{"formula": "reaction MoOF4* + H* → MoOF3* + HF* on Mo(110) precovered with 10.7 H per nm²", "case": "A = 1.12 nm²", "xc": "RPBE//rev-vdW-DF2", "remark": "the barrier may be too high, as the path starts above the reactants' lowest state; the barrier may be too low, as DFT didn't follow the whole path", "reaction barrier referenced to the separately adsorbed reactants [eV]": 1.75}
{"formula": "gas-phase formation of InH3 and BH2Cl from InH2Cl and BH3 via ligand exchange", "xc": "CCSD(T)//ωB97X-D3(BJ)", "remark": "not checked against measurements", "ΔrH(298 K) [kJ mol⁻¹]": 29.3}
{"formula": "amorphous indium zinc oxide with an atomic In:Zn ratio of 1:1", "case": "hydroxyl's H at interstitial H (charge +1)", "xc": "DFT-r2SCAN", "remark": "such values missed their lab check, which had only other elements; a learned potential made the glass; some sites aren't minima in HSE06; some sites include a lasting rearrangement of the glass", "mean abs(C_Q) for ²H over 28 sites [MHz]": 0.215, "smallest ²H NMR quadrupolar coupling magnitude C_Q in a set of 28 sites [MHz]": 0.087, "magnitude of the ²H NQCC C_Q, highest of 28 sites [MHz]": 0.295, "standard deviation (1σ) of the magnitude of the ²H quadrupolar coupling constant C_Q over 28 sites [MHz]": 0.056, "avg. absolute ²H QCC (C_Q, 9 sites, attached O bonded to 2 In + 1 Zn) [MHz]": 0.206, "mean magnitude of the nuclear quadrupole coupling constant C_Q of ²H over the 8 sites whose O is bonded to 3 In [MHz]": 0.212}
{"formula": "first-formed intermediate in the aqueous reaction of NH2O⁻ with the SiGe model cluster Si(OH)3-GeH3 that breaks the silicon–germanium bond", "case": "3 further explicit waters, etchant at 1 mol/L, associative path; at this point: adduct", "xc": "B3LYP-D4/C-PCM", "Si-Ge bond distance (bond to the leaving group) [angstrom]": 2.418}
{"formula": "gaseous AlH2(NH2)", "case": "name: amidodihydridoaluminium", "xc": "G0W0@ωB97X-D3(BJ)//ωB97X-D3(BJ)", "negative of the energy of occupied level 1 relative to vacuum, counted from the highest, degenerate levels grouped [eV]": 10.2}
{"formula": "reaction SiH2I2* → SiHI2* + H* on Si-terminated CoSi2(111) precovered with 2.7 Me-amd per nm²", "case": "1.49 nm² cell, Me-amd: N,N'-dimethylacetamidinate", "xc": "harmonic transition-state theory on rev-vdW-DF2", "remark": "this method missed its lab check on clean surfaces' barriers; the layer has a lower arrangement that the search missed; the barrier may be too low, as DFT didn't follow the whole path", "log10 of the rate constant of the forward reaction in s⁻¹ at 200 °C": 8.1, "log10 of the rate constant of the forward reaction in s⁻¹ at 300 °C": 8.8, "log10 of the rate constant of the forward reaction in s⁻¹ at 400 °C": 9.4, "log₁₀ of the reaction probability per gas-surface collision at 300 °C, without blocking by the layer": -1.7}
{"formula": "the reactant complex of the gas-phase abstraction Al(CH3)3 + F → Al(CH2)(CH3)2 + HF", "case": "doublet", "xc": "PW6B95-D3(BJ)//ωB97X-D3(BJ)", "remark": "not checked against measurements", "enthalpy change from the free reactants at 298 K [kJ mol⁻¹]": -351.8}
{"formula": "aqueous conversion of [Co(C6H15NO3)(H2O)2]²⁺ (distorted octahedral, quartet, ligand bound by 3 alcohol OH and 1 amine N, protonated at coordinated alcohol O ×3) to [Co(C6H15NO3)(H2O)3]²⁺ (octahedral, quartet, ligand bound by 2 alcohol OH and 1 amine N, protonated at alcohol O and coordinated alcohol O ×2)", "case": "balanced by liquid water; ligand, in any protonation state: triethanolamine", "xc": "PBE0-D3(BJ)/SMD//B3LYP-D4 with no outer waters", "remark": "not checked against measurements", "standard ΔG at 25 °C [kJ mol⁻¹]": 10.0}
{"formula": "the aqueous cleavage of the Si-Si bond of SiH2-SiH2 in the ring SiH2(SiH2)5 (a cluster model of amorphous silicon) by HF", "case": "3 further explicit waters, etchant at 1 mol/L, associative path", "xc": "LC-ωPBE-D3(BJ)/SMD//B3LYP-D4", "remark": "this method missed its lab check", "Gibbs free energy of the reactant complex relative to the separated reactants at 25 °C [kJ mol⁻¹]": 25.4, "Gibbs free energy change for forming the intermediate adduct from the separated reactants at 25 °C [kJ mol⁻¹]": 86.1, "G(TS2) − G(separated reactants) for Si–Si cleavage with H transfer at 25 °C [kJ mol⁻¹]": 114.5, "ΔG of the product complex vs. separated reactants (25 °C) [kJ mol⁻¹]": -31.6}
{"formula": "HfF4(-111) facet", "case": "reaction Hf* + 4 F* + 3 H(Me2amd)(g) → Hf vacancy + HfF(Me2amd)3(g) + 3 HF(g) (Me2amd = N,N'-dimethylacetamidinate) at a top Hf atom (originally bonded to 6 F), cell area 1.78 nm²", "xc": "RPBE//r2SCAN+rVV10", "remark": "r2SCAN+rVV10 missed its lab check on which materials etch", "overall reaction energy per atom removed [eV]": 3.55}
{"formula": "Ge", "case": "Zn interstitial (Zn_i), at the measured lattice, charge +1, spin 1/2, about Td symmetry, nucleus: Ge with 4 Ge at 2.44 to 2.45 Å, 4.71 Å from the atom with the most spin, mean of 12 alike", "xc": "r2SCAN on HSE06 geometries", "remark": "probably depends on the cell's size; the isotropic part lacks core polarization", "⁷³Ge isotropic HF parameter a [MHz]": -3.46, "⁷³Ge axial hyperfine parameter b (defined by A∥ = a + 2b) [MHz]": -0.41}
{"formula": "tetragonal Al2SbAs", "sg": "P-4m2", "case": "H substituting for As (H_As), ordered compound, μi set to the pure elements", "xc": "r2SCAN+rVV10 with HSE06 band edges", "remark": "not checked against measurements", "E_form (EF at midgap) [eV]": 3.39, "favored charge state for the Fermi level at the gap center [e]": 0.00}
{"formula": "amorphous indium gallium oxide with an atomic In:Ga ratio of 1:5", "case": "Ga atom (bonded to 4 O; 3.84 Å from the defect) at an O vacancy holding one H (charge -1; as H on metal; the missing O was bonded to 3 Ga; nearest metals Ga at 2.0 Å, Ga at 2.2 Å, Ga at 2.2 Å, Ga at 3.4 Å and In at 3.5 Å)", "xc": "LAK on r2SCAN geometries", "remark": "such values missed their lab check; a learned potential made the glass; it may ionize in a larger cell; metals trap two of the electrons, and in HSE06 such forms are almost never as stable as charge +1; the sign means little, as η is near 1", "gallium-71 quadrupolar coupling C_Q [MHz]": 13.9}
{"formula": "2H-WS2 (P63/mmc) with I on 2.08% of the S sites (7.7×10²⁰ cm⁻³)", "case": "bulk layered crystal, periodic array of neutral dopants, at the undoped r2SCAN+rVV10 lattice, no spin-orbit coupling", "xc": "TASK on r2SCAN+rVV10 geometries", "remark": "not checked against measurements; its carriers are neither clearly free nor bound", "undoped-host energy of the conduction valley 0.25 of the way from K toward H, measured from the CBM [eV]": 0.022, "change in the conduction valley energy at 0.25 of the K→H path relative to the band edge due to doping [eV]": 0.140}
{"formula": "hydroxyl-covered β-Ga2O3(010) slab with 5.8 terminal and 5.8 bridging OH per nm² of surface", "case": "surface Ga atom (bonded to 4 O, and to N of the adsorbate; 1.9 Å below the adsorbate-free surface's top heavy atom) beside the adsorbed product of the step O-Sn(NMe2)3* + H2O → O-Sn(NMe2)2(OH)* + HNMe2 (earlier: Sn(NMe2)4 binds at O-H and loses NMe2 as HNMe2), θ = 0.73 nm⁻²", "xc": "HSE06 ΔSCF on r2SCAN+rVV10 geometries", "remark": "its lab check passed, but had no case like this; the product may have lower forms", "Ga 2p3/2 BE shift from the substrate signal [eV]": 0.05}
{"formula": "interstitial H in amorphous In-Sn-Zn oxide (In:Sn:Zn = 4:1:1)", "case": "150-atom sample no. 2", "xc": "HISS", "remark": "a learned potential made the glass; not checked against measurements", "thermodynamic transition level (+1/-1) below EC (most favorable site per charge state, only hydride configurations at q = -1) [eV]": -0.93, "(+1/-1) charge transition level below the conduction band minimum, between the most stable site of each charge state [eV]": -0.71}
{"formula": "amorphous gallium zinc oxide with an atomic Ga:Zn ratio of 2:1", "case": "Zn atom (neighbours O at 1.96, 2.01, 2.11, 2.15 and 2.30 Å; nearest metal Ga at 2.86 Å; 4.2 Å from the defect) at an O vacancy holding one H (charge 0; as H on metal; the missing O was bonded to 2 Ga and 1 Zn; nearest metals Ga at 1.8 Å, Ga at 1.9 Å, Zn at 3.3 Å, Ga at 3.3 Å and Ga at 3.3 Å)", "xc": "LAK on r2SCAN geometries", "remark": "not checked against measurements; a learned potential made the glass; the structure isn't a minimum in HSE06; it may ionize in a larger cell; the isotropic part lacks core polarization; this form is never the stable one in HSE06", "a_iso(⁶⁷Zn) [MHz]": 11.6, "⁶⁷Zn hyperfine principal value (smallest in magnitude) [MHz]": 11.1, "intermediate-magnitude principal value of the ⁶⁷Zn hyperfine tensor [MHz]": 11.4, "principal value of A(⁶⁷Zn) with the largest magnitude [MHz]": 12.3}
{"formula": "hexagonal Cu9Mg2Y", "sg": "P63/mmc", "case": "relaxed using the r2SCAN functional", "xc": "LAK", "average Fermi velocity [×10⁵ m/s]": 5.79}
{"formula": "P21/c HfO2 with 6.25% of the cations replaced by Ba and 6.25% by W", "case": "unstressed, disorder represented by a single Hf28Ba2W2O64 quasirandom cell", "xc": "r2SCAN+rVV10", "remark": "not checked against measurements", "arithmetic mean of the Voigt and Reuss bulk moduli [GPa]": 177, "GH [GPa]": 71}
{"formula": "hafnon (HfSiO4)", "case": "La substituting for Hf next to the H interstitial (La_Hf–H_i), charge +1, spin 1/2, about C1 symmetry, nucleus: Si with 4 O at 1.60 to 1.65 Å, 1.65 Å from the atom with the most spin", "xc": "DFT-HSE06", "remark": "the defect's images may have set the spin's place; the isotropic part lacks core polarization", "A_iso(²⁹Si) [MHz]": 24.4, "anisotropic ²⁹Si hyperfine constant b (A∥ = a + 2b) [MHz]": -0.97}
{"formula": "β-Si3N4(0001) with 6.0 NH2 and 6.0 NH per nm²", "case": "surface N atom (bonded to H and Si, and to Si of the adsorbate; donating an H bond to N; level with the adsorbate-free surface's top heavy atom) beside the adsorbed product of the step N-H* + SiH3(NSi2H6) → N-SiH2(NSi2H6)* + H2, coverage 0.67 per nm²", "xc": "HSE06 ΔSCF on r2SCAN+rVV10 geometries", "remark": "its lab check passed, but had no case like this; the product may have lower forms", "binding energy Eb of the nitrogen 1s level with respect to the vacuum level of the surface without adsorbates (calibrated to one measured line) [eV]": 401.45, "N 1s BE shift from the substrate signal [eV]": 1.01}
{"formula": "bilayer of GaSe-type GaInS2 (S-In-Ga-S from the bottom) on ZrS2 in AbC BccB stacking", "case": "stacking order: bottom → top, anions: uppercase, in-plane lattices: strained to match", "xc": "HSE06 on r2SCAN+rVV10 geometries", "remark": "not checked against measurements", "valence band maximum with respect to the top-side vacuum level, at 0.24 of the Γ→K distance [eV]": -6.578, "share of the VBM partial charge density in layer 1 from the bottom [%]": 24, "share of the VBM partial charge density in layer 2 from the bottom [%]": 76, "CBM at M vs. vacuum (top surface) [eV]": -4.649, "CBM weight on layer 1 from the bottom [%]": 99, "CBM weight on layer 2 from the bottom [%]": 1}
{"formula": "the aqueous oxidation of the Si-H bond of SiH(GeH3)(OH)-H (a cluster model of SiGe) by HO2⁻", "case": "3 further explicit waters, etchant at 1 mol/L, multistep oxidation", "xc": "PBE0-D3(BJ)/SMD//B3LYP-D4", "remark": "this method missed its lab check", "Gibbs free energy of the reactant complex relative to the separated reactants at 25 °C [kJ mol⁻¹]": -15.2, "ΔG‡(TS1) vs. separated reactants (Si–O formation, 25 °C) [kJ mol⁻¹]": 25.5, "Gibbs free energy change for forming the intermediate adduct from the separated reactants at 25 °C [kJ mol⁻¹]": -3.4, "ΔG(25 °C) for separated reactants → TS2 (Si–H and O–O cleavage with H–O formation and H transfer) [kJ mol⁻¹]": 38.3, "ΔG of the product complex vs. separated reactants (25 °C) [kJ mol⁻¹]": -444.5}
{"formula": "low quartz (SiO2)", "case": "Al substituting for Si next to the Li interstitial (Al_Si–Li_i), charge +1, spin 1/2, about C1 symmetry, nucleus: Si with 4 O at 1.60 to 1.64 Å, 3.85 Å from the atom with the most spin", "xc": "DD-PBE0 on HSE06 geometries", "remark": "HSE06, which gave the structure, may spread the hole too far; the isotropic part lacks core polarization", "A_iso(²⁹Si) [MHz]": 2.42, "anisotropic ²⁹Si hyperfine constant b (A∥ = a + 2b) [MHz]": -0.42}
{"formula": "amorphous indium zinc oxide with an atomic In:Zn ratio of 1:5", "case": "In atom (bonded to 5 O; 3.35 Å from the defect) at an O vacancy holding one H (charge +1; as H on metal; the missing O was bonded to 4 Zn; nearest metals Zn at 1.9 Å, Zn at 2.0 Å, Zn at 2.2 Å, Zn at 2.3 Å and Zn at 2.7 Å)", "xc": "DFT-r2SCAN", "remark": "not checked against measurements; a learned potential made the glass; without the cell's charged background, about 0.2 eV higher per unit of positive charge; with the core hole its sign may differ", "initial-state chemical shift of the In 1s binding energy from its mean in the defect-free film [eV]": 0.22, "initial-state In 1s core-level shift (CLS) from the same atom's binding energy in the pristine structure [eV]": 0.03}
{"formula": "cubic Y2O3", "sg": "Ia-3", "case": "Zn substituting for Y (Zn_Y), Y site, CN = 6 (O), d_avg = 2.28 Å, M = 1 μB (q = -2), 0 μB (q = -3)", "xc": "DFT-r2SCAN", "remark": "it has rearranged away from the named sites; one charge is never the lowest (negative U); the host also self-traps holes; such barriers missed their lab check, and real ones can be far lower", "non-radiative hole-capture barrier by Marcus theory, starting from charge state -3 [eV]": 1.85}
{"formula": "AlN", "case": "Si substituting for Al next to an Al vacancy (Si_Al–V_Al), N↑ − N↓ equivalent to 2 μB at q = +2 and 3 μB at q = +1, higher-lying local minimum at q = +2", "xc": "DFT-HSE06", "remark": "may be a broken-symmetry spin state; the spin is unsure; the pair isn't bound at some charges", "transition level ε(+/2+) measured from the VBM [eV]": 0.21, "transition level ε(+/2+) measured down from the CBM [eV]": 5.38}
{"formula": "amorphous indium zinc oxide with an atomic In:Zn ratio of 1:3", "case": "O atom (bonded to 2 In and 2 Zn; 3.05 Å from the defect) at an O vacancy (charge +2; the missing O was bonded to 4 Zn; nearest metals Zn at 2.2 Å, Zn at 2.4 Å, Zn at 2.5 Å, Zn at 2.8 Å and Zn at 3.5 Å)", "xc": "HSE06 on r2SCAN geometries", "remark": "such values missed their lab check; a learned potential made the glass", "C_Q (e²qQ/h) of ¹⁷O [MHz]": 2.93}
{"formula": "polar orthorhombic (Pca21) HfO2 with La on 12.5% of the cation sites and F on 6.25% of the anion sites", "case": "stress-free, one quasi-random Hf28La4O60F4 cell, single domain, axis 1 the long one and 3 along the polarization as counted from fluorite", "xc": "r2SCAN+rVV10", "remark": "not checked against measurements", "elastic stiffness coefficient c11 (Voigt notation) [GPa]": 344, "elastic stiffness coefficient c22 (Voigt notation) [GPa]": 356, "elastic stiffness coefficient c33 (Voigt notation) [GPa]": 367, "elastic stiffness coefficient c23 (Voigt notation) [GPa]": 138, "elastic stiffness coefficient c13 (Voigt notation) [GPa]": 120, "elastic stiffness coefficient c12 (Voigt notation) [GPa]": 139}
{"formula": "ZrSi2", "sg": "Cmcm", "case": "Rh on Si's site, the lowest of the inequivalent sites", "xc": "optB86b-vdW on r2SCAN geometries", "remark": "not checked against measurements", "Rh impurity formation energy, referenced to bulk Rh and bulk Si [eV]": -0.35}
{"formula": "Si", "case": "Al substitutional next to a S substitutional (Al_Si–S_Si), global-minimum configuration found for each charge state", "xc": "DFT-HSE06", "change in defect formation energy at -1.5% volumetric strain under hydrostatic deformation, charge state 0 [meV]": 30, "change in defect formation energy at +1.5% volumetric strain under hydrostatic deformation, charge state 0 [meV]": -48, "strain-induced change in formation energy of the defect in charge state 0, most favourable orientation, (001) biaxial strain of -2% [meV]": -11, "strain-induced change in formation energy of the defect in charge state 0, most favourable orientation, (001) biaxial strain of +2% [meV]": -138, "change in defect formation energy at -1% strain under uniaxial stress along [110] for charge state 0, most favorable orientation [meV]": -15, "change in defect formation energy at +1% strain under uniaxial stress along [110] for charge state 0, most favorable orientation [meV]": -67}
{"formula": "antipolar orthorhombic (Pbca) Hf0.5Zr0.5O2 with La on 6.25% of the cation sites and Cl on 3.12% of the anion sites", "case": "stress-free, one quasi-random Hf15Zr15La2O62Cl2 cell", "xc": "DFT (LDA)", "remark": "not checked against measurements", "smallest of the three pseudocubic lattice parameters [angstrom]": 5.030, "middle pseudocubic lattice parameter [angstrom]": 5.079, "longest pseudocubic lattice constant [angstrom]": 5.256}